DFT results

DFT-r2SCAN predicts that B1 H4 K1 (P6<sub>3</sub>mc) has an electronic permittivity of 2.08, a lowest optical vibration at Γ of 67 cm⁻¹ and a highest vibration at Γ, with the longitudinal shift of 2418 cm⁻¹.
DFT-r2SCAN gives B1 Ba1 F1 O3 Zn1 (P-6) an electronic permittivity of 2.90, a lowest optical vibration at Γ of 119 cm⁻¹, a highest vibration at Γ, with the longitudinal shift of 1348 cm⁻¹ and a mean frequency of the polar vibrations of 155 cm⁻¹.
DFT-r2SCAN predicts that Li2CO3 (Cmc21) has an electronic permittivity of 2.40, a lowest optical vibration at Γ of 100 cm⁻¹, a highest vibration at Γ, with the longitudinal shift of 1634 cm⁻¹ and a mean frequency of the polar vibrations of 308 cm⁻¹.
DFT-r2SCAN gives LiSrBr3 (R3c) an electronic permittivity of 3.00, a lowest optical vibration at Γ of 49 cm⁻¹, a highest vibration at Γ, with the longitudinal shift of 263 cm⁻¹ and a mean frequency of the polar vibrations of 97 cm⁻¹.
DFT-r2SCAN predicts that I2 O5 (Pbcn) has an electronic permittivity of 4.66.
DFT-r2SCAN gives Br3 I1 Tl4 (Im-3m) an electronic permittivity of 5.91.
DFT-r2SCAN gives Ge1 I2 (P6<sub>3</sub>mc) an electronic permittivity of 7.26.
DFT-r2SCAN predicts that γ-CaSO<sub>4</sub> (P6<sub>2</sub>22) has an electronic permittivity of 2.34, a lowest optical vibration at Γ of 42 cm⁻¹ and a highest vibration at Γ, with the longitudinal shift of 1231 cm⁻¹. In the lab, CaSO4 (anhydrite, Cmcm) shows an electronic permittivity of 2.5 (polycrystal, optical frequencies).
DFT-r2SCAN gives Cs2 Li1 S4 Sb1 (I-42m) an electronic permittivity of 3.93.
DFT-r2SCAN gives Ca13 Mg8 O42 Te7 (Cm) an electronic permittivity of 3.43, a lowest optical vibration at Γ of 20 cm⁻¹, a highest vibration at Γ, with the longitudinal shift of 795 cm⁻¹ and a mean frequency of the polar vibrations of 62 cm⁻¹.
DFT-r2SCAN predicts that B2 Cs1 O6 Ta1 (Cm) has an electronic permittivity of 3.23, a lowest optical vibration of 53 cm⁻¹, a highest vibration at Γ, with the longitudinal shift of 1502 cm⁻¹, a largest principal refractive index of 1.81 and a largest principal Born charge of Ta of 8.99 e.
DFT-r2SCAN gives 2H-LiNbS2 (P63/mmc) an electronic permittivity of 11.58, a lowest optical vibration at Γ of 59 cm⁻¹ and a highest vibration at Γ, with the longitudinal shift of 460 cm⁻¹.
HSE06+D3 predicts that Te2 W1 (P6<sub>3</sub>/mmc) has an electronic permittivity of 15.39, a lowest optical vibration at Γ of 35 cm⁻¹ and a highest vibration at Γ, with the longitudinal shift of 264 cm⁻¹.
DFT-r2SCAN gives H2 Li1 O4 P1 (Cc) an electronic permittivity of 2.31, a lowest optical vibration at Γ of 110 cm⁻¹ and a highest vibration at Γ, with the longitudinal shift of 3575 cm⁻¹.
DFT-r2SCAN predicts that Ba3In2N4 (Pnna) has an electronic permittivity of 6.71, a lowest optical vibration at Γ of 20 cm⁻¹, a highest vibration at Γ, with the longitudinal shift of 540 cm⁻¹ and a mean frequency of the polar vibrations of 56 cm⁻¹.
DFT-r2SCAN gives F2 Li1 Rb1 (I-42d) an electronic permittivity of 2.04, a lowest optical vibration at Γ of 84 cm⁻¹, a highest vibration at Γ, with the longitudinal shift of 585 cm⁻¹ and a mean frequency of the polar vibrations of 110 cm⁻¹.
DFT-r2SCAN gives KPd2S3 (R-3m) an electronic permittivity of 8.60, a lowest optical vibration at Γ of 50 cm⁻¹ and a highest vibration at Γ, with the longitudinal shift of 339 cm⁻¹.
DFT-r2SCAN gives Br1 Cl1 Tl2 (Fm-3m) an electronic permittivity of 5.40.
DFT-r2SCAN gives Cu1 O1 Se1 Y1 (P4/nmm) an electronic permittivity of 7.01.
DFT-r2SCAN gives Nb1 O8 Rb3 (I-42m) an electronic permittivity of 2.67, a lowest optical vibration at Γ of 42 cm⁻¹, a highest vibration at Γ, with the longitudinal shift of 910 cm⁻¹ and a mean frequency of the polar vibrations of 62 cm⁻¹.
DFT-PBEsol predicts that Ba1 Ca1 Hf2 O6 (P4<sub>2</sub>mc) has an electronic permittivity of 4.63, a lowest optical vibration at Γ of 61 cm⁻¹, a highest vibration at Γ, with the longitudinal shift of 782 cm⁻¹ and a mean frequency of the polar vibrations of 137 cm⁻¹.
DFT-r2SCAN predicts that Ru1 Te1 Th1 (F-43m) has an electronic permittivity of 19.37, a lowest optical vibration of 102 cm⁻¹, a highest vibration at Γ, with the longitudinal shift of 169 cm⁻¹, a largest principal refractive index of 4.40 and a mean Born charge of Ru of -5.32 e.
DFT-PBEsol gives C1 K1 N1 O1 (Amm2) an electronic permittivity of 2.09, a lowest optical vibration at Γ of 50 cm⁻¹ and a highest vibration at Γ, with the longitudinal shift of 2269 cm⁻¹.
DFT-r2SCAN gives I7 Li1 Zn1 (P1) an electronic permittivity of 5.15, a lowest optical vibration at Γ of 20 cm⁻¹ and a highest vibration at Γ, with the longitudinal shift of 276 cm⁻¹.
DFT-r2SCAN predicts that α-CaAlF<sub>5</sub> has an electronic permittivity of 1.96, a lowest optical vibration at Γ of 47 cm⁻¹ and a highest vibration at Γ, with the longitudinal shift of 800 cm⁻¹.
DFT-r2SCAN predicts that Rb2 Se4 Te1 (C2/m) has an electronic permittivity of 7.13.
DFT-r2SCAN predicts that Na3 O4 Ta1 (C2/m) has an electronic permittivity of 2.67, a lowest optical vibration at Γ of 55 cm⁻¹ and a highest vibration at Γ, with the longitudinal shift of 810 cm⁻¹.
DFT-HSE06 gives C2 Cs1 Lu1 O6 (R-3m) an electronic permittivity of 2.51, a lowest optical vibration at Γ of 18 cm⁻¹ and a highest vibration at Γ, with the longitudinal shift of 1615 cm⁻¹.
DFT-r2SCAN predicts that Ag1 S2 Sc1 (Fd-3m) has an electronic permittivity of 8.16.
DFT-r2SCAN gives Au1 Br4 Na1 (I4/mcm) an electronic permittivity of 5.41.
DFT-r2SCAN predicts that B1 Dy3 O9 W1 (P6<sub>3</sub>) has an electronic permittivity of 4.12, a lowest optical vibration at Γ of 92 cm⁻¹ and a highest vibration at Γ, with the longitudinal shift of 1384 cm⁻¹.
DFT-r2SCAN predicts that VO(AsO4) (P4/n) has an electronic permittivity of 4.45, a lowest optical vibration of 119 cm⁻¹, a highest vibration at Γ, with the longitudinal shift of 1076 cm⁻¹, a largest principal refractive index of 2.20 and a largest principal Born charge of V of 6.16 e.